Computed values

PBEsol predicts that the MnP-type NiSi (101) twin boundary with Ti in place of Ni (0.99 solute atoms per nm²) (remark: not checked against measurements; a lower structure may exist) has a segregation energy from the same sort of site in bulk NiSi (negative if bound) at the most stable site of -1.26 eV.